Computed values

[HSE06 hybrid DFT] CdZn7S6Se2 in No. 8, I(S) defect (site 1 of 6), 1 in 12: computed energy of the lowest unoccupied state relative to the highest occupied state = 0.000 eV
[HSE06 hybrid DFT] WCo2Ga in No. 123, neutral Co(W) defect, 32-atom cell, from the pure elements (remark: doubtful: it includes the strain energy of another functional's geometry): defect formation energy = 1.8 eV
[HISS+SOC] Hf3ZrV4C6N2 in No. 6 (remark: doubtful: it includes the strain energy of another functional's geometry): excess enthalpy over a mechanical mixture of R-3m Hf2V2C3N and R-3m Zr2V2C3N = 0.328 meV per atom
[r2SCAN meta-GGA] NbW8 in I4/mmm, (100) surface, 4.8 Å film: ⟨dNN⟩ = 2.625 Å, film thickness (nucleus to nucleus) = 3.085 Å, shortest interatomic distance = 2.593 Å
[HSE06 hybrid DFT] Pt2Ni5Ga2(110) surface in No. 12, 10.1 Å film: electron work function = 4.8 eV
[GGA-PBEsol] MgFeRh4Al2 in No. 123, neutral V(Fe) defect, 32-atom cell, from the pure elements: defect formation energy = 2.0 eV
[MS0] MoRh(110) surface in No. 123, 7.7 Å film: electron work function = 4.5 eV
[MACE-MPA-0 (machine-learned potential)] Ti3PdPt2In3 in No. 174 (remark: doubtful: the cell and its end members may not have kept one structure): excess enthalpy over a mechanical mixture of P-62m TiPdIn and P-62m TiPtIn = 15.01 meV per atom
[DFT-LDA] LaSc2In3 in No. 123: mean density of states in a window of roughly ±0.2 eV centred on EF = 0.678 states/eV per atom
[r2SCAN+D3(BJ)] BiSbSe3 in No. 31, 2D sheet, 1 layer: CBM effective mass = 0.16 m_e
[GGA-PBEsol] WIr2Rh in No. 38, neutral W(Rh) defect, 32-atom cell: mean density of states in a window of roughly ±0.4 eV centred on EF = 0.581 states/eV per atom
[SCAN+rVV10] Ba2SrIn2As4 in P-1, neutral Ba vacancy, 36-atom cell, from the pure elements (remark: doubtful: it includes the strain energy of another functional's geometry): defect formation energy = 4.3 eV